First-principles data

HSEsol predicts that the (100) surface of AgCuHgSiS4 (No. 82) (5.5 Å film) has a theoretical band gap of 2.0 eV.